[PBE] Ge1 Hf1 O4 [P-42_1m]: θ_D from the mean sound velocity = 556.8 K
[WC] MgHgTe2 [P3m1]: θ_D from the mean sound velocity = 143.2 K
[PBEsol] rock-salt CrN [Fm-3m] (remark: not the ground state): θ_D from the mean sound velocity = 630.7 K
[PET-OMat-S+D3(BJ) (machine-learned potential)] ordered InP0.5As0.25Sb0.25 [Pm]: θ_D from the mean sound velocity = 237.8 K
[PBEsol] hexagonal CdTe, Cmc21 symmetry before relaxation: θ_D from the mean sound velocity = 158.8 K; vs observed: CdTe (sphalerite, F-43m): Debye temperature 158 K (best fit to thermal property data)
[PET-OMAD-S (machine-learned potential)] GaAlAsSb [I212121]: θ_D from the mean sound velocity = 295.7 K
[LDA] Al2 C1 S1 [P3m1]: θ_D from the mean sound velocity = 640.9 K
[r2SCAN] Mg3SeTe2 [P3m1]: θ_D from the mean sound velocity = 214.1 K